Computed values

ZrTiW2N4 (I-4m2), on the lattice of ZrTiNb2N4 by DFT-PBE => theoretical band gap 0.00 eV
LiNbO2 (P63/mmc), +0.75% biaxial strain in the (0001) plane by DFT-PBEsol => strain normal to the (0001) plane -0.255 %
L12 Ir3Hf, (001) in-plane biaxial strain of -1.2% by DFT-PBEsol => density of states within about 0.2 eV of the Fermi level 0.652 states/eV per atom, mean Fermi velocity 5.262 10⁵ m/s, Drude plasma energy (mean over directions) 6.119 eV, Drude plasma energy (in the basal plane) 6.096 eV, Drude plasma energy (along c) 6.164 eV, resistivity times mean free path, ρλ (mean over directions) 7.900 10⁻¹⁶ Ω m²
rhombohedral Y2C (R-3m, rhombohedral) by DFT-PBE => density of states within about 0.2 eV of the Fermi level 0.919 states/eV per atom, mean Fermi velocity 2.271 10⁵ m/s